Computed values

Compound  System  Theory  Remark  Log10 of the uptake rate on O-covered Ru over that on SiO2 (150 °C)  Log10 of the uptake rate on O-covered Ru over that on SiO2 (250 °C)  Log10 of the uptake rate on O-covered Ru over that on SiO2 (350 °C)
Ru(0001), with a quarter layer of O in hcp hollows (2×2) versus amorphous SiO2 with 4.1 OH per nm²  initial uptake of bis(cyclopentadienyl)ruthenium with no inhibitor, precursor at 10 Pa  transition-state theory on rev-vdW-DF2//r2SCAN+rVV10 (no better than guessing on published processes)  this method missed its lab check on sticking probabilities; first steps on ideal surfaces, not a film's selectivity; one patch of a glass that a learned potential made; the slab has a lower form; this approach missed its lab check on selectivity; uptake on O-covered Ru may be too high  18.1  14.6  12.1